First-principles data

Within HSE06+D3(BJ), ordered AlAs0.5Sb0.5 (P1) is found to have a calculated largest gap near E_F of 1.236 eV and a calculated energy gap between occupied and unoccupied states of 1.236 eV.
A neutral Te vacancy (site 3 of 5) in Bi2Sb2Te5Se (P1) (30-atom cell) was studied in PBEsol0, where its calculated largest gap near E_F equals 1.258 eV and its calculated energy gap between occupied and unoccupied states equals 1.258 eV.